First-principles data

formula; symmetry; case; theory; remark; result
L21 MnCo₂Si; -; W on the Mn site (WMn), 1 in 8; optB86b-vdW; -; "N(E) within ~0.4 eV of EF 0.546 states/eV per atom; spin polarization near EF 6.09 %; net spin magnetisation per cell 38.96 μ_B; largest local magnetic moment (spin contribution) 3.064 μ_B"
Sr₂PtNi₃Ge₄; C222, No. 21; -; HSE06; -; N(E) within ~0.4 eV of EF 0.399 states/eV per atom
Y2Pd3CuGa4; P-4m2; neutral Y-on-Pd antisite (4-fold site), 30-atom cell; HSE06; -; N(E) within ~0.4 eV of EF 0.438 states/eV per atom
In₄N₂PSb; Amm2, No. 38; S on the Sb site (SSb), 1 in 4; r2SCAN+SOC; -; N(E) within ~0.4 eV of EF 0.126 states/eV per atom
Sc₄AsS₂; Cmcm, No. 63; -; r2SCAN; -; N(E) within ~0.4 eV of EF 0.553 states/eV per atom
Ir₅Ge₇; I4mm, No. 107; Fe on the Ir site (FeIr) (5-fold site), 1 in 15; r2SCAN+rVV10; -; N(E) within ~0.4 eV of EF 0.399 states/eV per atom
W₃ReS₂Se₆; Pm, No. 6; vanadium on the W site (site 2 of 3), 1 in 6; LDA; -; N(E) within ~0.4 eV of EF 0.286 states/eV per atom
MgHfPt₂Bi₂; I4̄2d, No. 122; -; r2SCAN-L; -; N(E) within ~0.4 eV of EF 0.119 states/eV per atom
ZrRh5P; P4/mmm; -; SG4; -; N(E) within ~0.4 eV of EF 0.718 states/eV per atom
HfFe₅B₂; Immm, No. 71; -; PBEsol; -; "N(E) within ~0.4 eV of EF 0.702 states/eV per atom; spin polarization near EF -22.76 %; largest local magnetic moment (spin contribution) 1.862 μ_B"
Ru₃Ir₂; P6̄m2, No. 187; -; vdW-DF; -; N(E) within ~0.4 eV of EF 0.922 states/eV per atom
Zr6PtSb2; P31m; -; MS-B86bl; -; N(E) within ~0.4 eV of EF 0.717 states/eV per atom
A15 V₃Au; Pm3̄n, No. 223; Lu on the Au site (Lu_Au), 25% Lu; PBEsol; -; N(E) within ~0.4 eV of EF 1.284 states/eV per atom
Y₈Si₅As; I4̄, No. 82; neutral Y vacancy (VY) (site 2 of 2), 28-atom cell; r2SCAN; -; N(E) within ~0.4 eV of EF 0.345 states/eV per atom
MoReSn2S8; P-6m2; Bi substituting for Mo, 1 in 4; LDA; doubtful: the cells may differ in a second way, such as a distortion that only some of them made, so their differences needn't come from the stated change; N(E) within ~0.4 eV of EF 0.257 states/eV per atom
In6N3PAs2; P3m1; Zn substituting for In (site 1 of 6), 1 in 18; r2SCAN+D4; -; N(E) within ~0.4 eV of EF 0.137 states/eV per atom
KV₃Sb₅; P6/mmm, No. 191; As on the Sb site (As_Sb) (3-fold site), 1 in 15; PBEsol; -; N(E) within ~0.4 eV of EF 0.591 states/eV per atom
Ta₂IrAl₃; P6₃/mmc, No. 194; neutral Ir vacancy (VIr), 36-atom cell; HSE06; -; N(E) within ~0.4 eV of EF 0.440 states/eV per atom
Zr₂TiSe₃Te₃; P3m1, No. 156; As on the Se site (AsSe) (site 3 of 3), 1 in 12; LDA; -; N(E) within ~0.4 eV of EF 0.321 states/eV per atom
A15 Nb₃Ir; -; Pb on the Ir site (PbIr), 1 in 8; HSE06; -; N(E) within ~0.4 eV of EF 0.623 states/eV per atom
In₃N₂P; P3m1, No. 156; neutral P vacancy (VP) (site 1 of 2), 36-atom cell; HSE12s; -; N(E) within ~0.4 eV of EF 0.073 states/eV per atom
Co₂Pt; Pnma, No. 62; -; PBEsol+SOC; -; "N(E) within ~0.4 eV of EF 1.150 states/eV per atom; largest local magnetic moment (spin contribution) 1.777 μ_B; max. abs. orbital moment on a single atom 0.082 μ_B"
Li2Ta3N5; C2/m; -; SG4; -; N(E) within ~0.4 eV of EF 0.174 states/eV per atom
Hf₅NbN₆; P6̄m2, No. 187; neutral H interstitial defect (Hᵢ), 48-atom cell; PBEsol; -; N(E) within ~0.4 eV of EF 0.245 states/eV per atom
ZnAl₃; C2/m, No. 12; Cd on the Zn site (CdZn), 1 in 9; LDA; -; N(E) within ~0.4 eV of EF 0.373 states/eV per atom
CaCd3Zn2N2As2; Pm; -; PBEsol; -; N(E) within ~0.4 eV of EF 0.145 states/eV per atom
HfPt₄Ni₃; C2/m, No. 12; Al on the Ni site (AlNi) (next to 4 Ni and 8 Pt), 1 in 12; PBEsol; doubtful: it relaxed to a cell whose proportions differ from the given one's by over 8%; "N(E) within ~0.4 eV of EF 1.054 states/eV per atom; spin polarization near EF -17.96 %; net spin magnetisation per cell 3.566 μ_B; largest local magnetic moment (spin contribution) 0.417 μ_B"
Yb3Pd4; R-3; -; HSE06; -; N(E) within ~0.4 eV of EF 0.596 states/eV per atom
Mg5ZnIn2; C2/m; neutral Zn-on-In antisite, 32-atom cell; HSE12; -; N(E) within ~0.4 eV of EF 0.324 states/eV per atom
Mo₆PtGa; Pm3̄, No. 200; neutral Mo-on-Ga antisite (MoGa), 32-atom cell; HSE06; -; N(E) within ~0.4 eV of EF 0.540 states/eV per atom
Mg₂Hf₂Ti; I4/mmm, No. 139; neutral H interstitial defect (Hᵢ), 25-atom cell; PBEsol; -; N(E) within ~0.4 eV of EF 0.704 states/eV per atom
Nb5B2P; I4/mcm; Se substituting for P, 12.5% Se; r2SCAN+SOC; -; N(E) within ~0.4 eV of EF 0.270 states/eV per atom